First-principles data

clean TiN(100), reaction [C2H6N]* + WCl5 → Cl* + [C2H6N]WCl4* at a full inhibitor layer of bis(dimethylamino)dimethylsilane (bound by SiMe2(NMe2)2 → SiC4H12N* + C2H6N*; 1.1 per nm²), 1.78 nm² surface unit cell; rev-vdW-DF2//r2SCAN+rVV10 (remark: not checked against measurements; in the adsorbed product the ligand only bridges to the surface; its electronic state is in doubt; other bonds change too); E(adsorbed products) − E(separated reactants): -4.07 eV
SiO$_{2}$(101) (α-cristobalite, 4.9 Si-H/nm²), reaction Mo(CO)6 → Mo(CO)5* + CO, 1.63 nm² surface unit cell; rev-vdW-DF2//r2SCAN+rVV10 (remark: r2SCAN+rVV10 missed its lab check on barriers; a lower path may exist; the saddle may be that of another motion); activation energy E$_{a}$ referenced to the adsorbed state: 1.61 eV; saddle-point energy relative to the isolated reactants: 1.29 eV
clean W(110), reaction Hf(NO3)4 → HfN4O12* (with its ring open) at a full inhibitor layer of acetic acid (bound by AcOH → C2H3O2* + ½ H2; 7.4 per nm²), 1.48 nm² periodic slab, gas held at 10 Pa; transition-state theory on optB88-vdW//r2SCAN+rVV10 (remark: not checked against measurements; from a constrained structure, not a true saddle; its electronic state is in doubt; other bonds change too; the inhibitors move aside, over an unknown barrier; the top may be a constrained point on the way into the layer; with estimated vibrations); log10 of the reverse rate constant in s⁻¹ at 250 °C: -18.0; log10 γ (γ = reaction probability per collision) at 250 °C: -12.7
clean Cu(111), reaction [C6H6N]* + SiH3(NSi2H6) → NSi2H6* + [C6H6N]SiH3 at a full inhibitor layer of aniline (bound by aniline → C6H6N* + ½ H2; 5.4 per nm²), 1.48 nm² surface unit cell; rev-vdW-DF2//r2SCAN+rVV10 (remark: not checked against measurements; a surface atom is drawn up, over an unknown barrier; an inhibitor lifts off the surface, over an unknown barrier; from a constrained structure, not a true saddle); saddle-point energy relative to the isolated reactants: 1.99 eV; activation energy E$_{a}$ referenced to the adsorbed state: 2.33 eV
amorphous HfO$_{2}$ with 6.7 OH/nm², tetrakis(ethylmethylamido)hafnium adsorbed on a full inhibitor layer of ethanol (bound by EtOH + OH* → C2H5O* + H2O; 5.9 per nm²), 1.19 nm² surface unit cell; transition-state theory on optB88-vdW//r2SCAN+rVV10 (remark: not checked against measurements; crowded by its periodic images; one patch of a glass that a learned potential made; with estimated vibrations); molecular desorption activation energy from the local Arrhenius slope at 250 °C: 1.18 eV; 150 °C rate constant for desorption as the intact molecule, as log10(k/s⁻¹): 6.3; 250 °C rate constant for desorption as the intact molecule, as log10(k/s⁻¹): 9.1; 350 °C rate constant for desorption as the intact molecule, as log10(k/s⁻¹): 10.9
hydroxylated monoclinic ZrO$_{2}$($\bar{1}$11) with 4.5 bridging OH nm⁻², tetrakis(dimethylamido)zirconium adsorbed on a full inhibitor layer of butanethiol (bound by BuSH + OH* → C4H9S* + H2O; 3.0 per nm²), less one molecule per cell,, 1.33 nm² surface unit cell; optB88-vdW//r2SCAN+rVV10 (remark: not checked against measurements; it binds more strongly between the inhibitors); molecular adsorption energy, E(surface + molecule) − E(surface) − E(molecule): -1.62 eV
(0001)-oriented Ru with a (2×2) superstructure of hcp-bound O (one O per four surface Ru atoms), reaction Ru(EtCp)2 → C14H17Ru* + H* (by C-H scission, on the surface's metal atoms; Ru(EtCp)2 = bis(ethylcyclopentadienyl)ruthenium) at a full inhibitor layer of (dimethylamino)trimethylsilane (bound by SiMe3(NMe2) → SiC3H9* + C2H6N*; 1.1 per nm²), less one molecule per cell,, 1.76 nm² periodic slab, gas held at 10 Pa; transition-state theory on rev-vdW-DF2//r2SCAN+rVV10 (remark: not checked against measurements; with estimated vibrations); Arrhenius activation energy E$_{a}$ with the adsorbed state as initial state, T = 250 °C: 0.46 eV; log10 of the rate constant from the adsorbed state in s⁻¹ at 250 °C: 8.6; log10 of the reverse rate constant in s⁻¹ at 250 °C: 10.8; log10 γ (γ = reaction probability per collision) at 250 °C: 0.0
amorphous MoO3 with 4.1 OH per nm² (a model of molybdenum's native oxide), carrying the product of O-H* + Ru(tmm)(CO)3 → O-Ru(CO)3(tmm·H)*, H2 adsorbed, 1.46 nm² surface unit cell; r2SCAN+rVV10 (remark: one patch of a glass that a learned potential made); d$_{min}$(H_molecule–O_surface): 2.76 angstrom; net Bader charge on the adsorbed molecule: 0.01 e
β-Si3N4(0001) with 6.0 OH and 6.0 NH per nm², carrying the product of O-H* + Mo(NMe2)4 → O-Mo(NMe2)3* + HNMe2, reaction Mo(NMe2)3* + H2 → MoH(NMe2)2* + HNMe2, 1.50 nm² surface unit cell; r2SCAN+rVV10 (remark: the precursor's own reaction is doubtful; the slab has a lower form); Mo–H bond length of the newly formed bond in the product: 1.72 angstrom
F-terminated amorphous Al$_{2}$O$_{3}$ (7.2 F nm⁻²), tetrakis(dimethylamido)hafnium adsorbed on a full inhibitor layer of aniline (bound by aniline → aniline*; 0.9 per nm²), 1.11 nm² periodic slab, gas held at 10 Pa; transition-state theory on optB88-vdW//r2SCAN+rVV10 (remark: not checked against measurements; one patch of a glass that a learned potential made; the slab has a lower form; with estimated vibrations); log10 θ$_{mol}$,eq (fractional, non-reactive) at 250 °C: -1.4
Si0.5Ge0.5(100)-(2×1), with one H on each dimer atom, reaction MoO2Cl2 → MoO2Cl2* (in which the surface's Ge-Si bond parts), 1.22 nm² cell; HSE06-D3(BJ)//r2SCAN+rVV10 (remark: r2SCAN+rVV10 missed its lab check on barriers; a spin crossing wasn't calculated; one random arrangement of the alloy); activation energy E$_{a}$ referenced to the adsorbed state: 0.99 eV; saddle-point energy relative to the isolated reactants: 0.32 eV
bare Rh(111), reaction MoO2Cl2 → MoOCl2* + O* at a full inhibitor layer of butanethiol (bound by BuSH → C4H9S* + ½ H2; 7.0 per nm²), less one molecule per cell,, 0.99 nm² cell; r2SCAN+rVV10 (remark: not checked against measurements; r2SCAN+rVV10's magnetism here may be an artefact; the reference layer relaxed to a lower form); E(adsorbed products) − E(separated reactants): 0.54 eV